Simulation summary

## zinc blende CdS
r2SCAN results
calculated E_g: 1.5 eV
experimental value: band gap = 2.42 eV (sphalerite, 298 K)

## (112̄0)-oriented Ga₂CO surface (space group P3m1, no. 156), 10.0 Å film
BLYP results
remark: doubtful
average DOS within approximately ±0.2 eV of the Fermi level: 0.092 states/eV per atom

## CsO3Cl (space group Pmn21), (100) surface, 9.8 Å film
PBEsol results
valence band maximum below the vacuum level: 6.2 eV

## L10 NiFe (space group P4/mmm), (110) surface, 5.3 Å film
PBE results
surface energy σ: 2.3 J/m^2

## Na2AgSb (space group Cmcm)
PBE results
formation energy per atom: -0.4 eV/atom

## RuAl2 (space group I4/mmm)
PBEsol results
atomic volume: 14 Å³ per atom

## PtIrSi₂ (space group Pmc2₁, no. 26)
PET-OMAD-S (machine-learned potential) results
lowest zone-center optical phonon frequency (negative if imaginary): 55.67 cm⁻¹

## CoGa2O4 (space group Fd-3m), neutral Li interstitial, 28-atom cell
HSE06 results
calculated electronic gap between occupied and empty levels: 1.157 eV
total spin magnetic moment of the cell: 1 μ_B
largest on-site spin moment: 2.689 μ_B

## AuZnGa, (10-10) film, about 12 Å thick (on the ordered crystal's own axes), with Hg for the outermost Au
vdW-DF2 results
calculated E_g: 0.0 eV

## Rh₂Ru (space group P3̄m1, no. 164)
WC results
average DOS within approximately ±0.4 eV of the Fermi level: 1.091 states/eV per atom

## V₂InMnO₈ (space group C2/m, no. 12)
LDA results
atomic volume: 12 Å³ per atom

## NbMo5, (100) film, about 8 Å thick ({111} on the underlying cubic axes), with Ta for the outermost Mo
PBE results
vacuum work function: 3.7 eV